Computed values

Crystal	Space group	Method	Theoretical bandgap with any SOC correction, minus the depth of the electron polaron level [eV]
TaAlO<sub>4</sub>	C2/m	derived from HSE06, and from the study of self-trapping (r2SCAN, with the carrier's self-interaction removed), with any spin-orbit correction	4.44
BaTeO<sub>3</sub>	P2<sub>1</sub>/m	derived from HSE06, and from the study of self-trapping (r2SCAN, with the carrier's self-interaction removed), with any spin-orbit correction	2.57
Ti<sub>4</sub>SrBa<sub>3</sub>O<sub>12</sub>	I4mm	derived from HSE06, and from the study of self-trapping (r2SCAN, with the carrier's self-interaction removed), with any spin-orbit correction	2.79
Ti<sub>3</sub>Bi<sub>4</sub>O<sub>12</sub>	Cc	derived from HSE06, and from the study of self-trapping (r2SCAN, with the carrier's self-interaction removed), with any spin-orbit correction	2.62
HfSiO<sub>4</sub>	I4<sub>1</sub>/amd	derived from HSE06, and from the study of self-trapping (r2SCAN, with the carrier's self-interaction removed), with any spin-orbit correction	5.91
trigonal NbLiO<sub>3</sub>	-	derived from HSE06, and from the study of self-trapping (r2SCAN, with the carrier's self-interaction removed), with any spin-orbit correction	4.00
MgZrO3	R-3	derived from HSE06, and from the study of self-trapping (r2SCAN, with the carrier's self-interaction removed), with any spin-orbit correction	4.24
Zr3TiGe4O12	Pm	derived from HSE06, and from the study of self-trapping (r2SCAN, with the carrier's self-interaction removed), with any spin-orbit correction	2.29
Li2TiF6	P42/mnm	derived from HSE06, and from the study of self-trapping (r2SCAN, with the carrier's self-interaction removed), with any spin-orbit correction	3.94
TiMgLi<sub>2</sub>O<sub>4</sub>	I-42m	derived from HSE06, and from the study of self-trapping (r2SCAN, with the carrier's self-interaction removed), with any spin-orbit correction	4.76
Ca5Ta4O15	P-3c1	derived from HSE06, and from the study of self-trapping (r2SCAN, with the carrier's self-interaction removed), with any spin-orbit correction	3.48
TiNa<sub>2</sub>TeO<sub>6</sub>	R3	derived from HSE06, and from the study of self-trapping (r2SCAN, with the carrier's self-interaction removed), with any spin-orbit correction	3.23
BiLa<sub>3</sub>O<sub>6</sub>	Ia-3	derived from HSE06, and from the study of self-trapping (r2SCAN, with the carrier's self-interaction removed), with any spin-orbit correction	0.81
Sn<sub>3</sub>Ti<sub>2</sub>O<sub>10</sub>	Cmm2	derived from HSE06, and from the study of self-trapping (r2SCAN, with the carrier's self-interaction removed), with any spin-orbit correction	2.52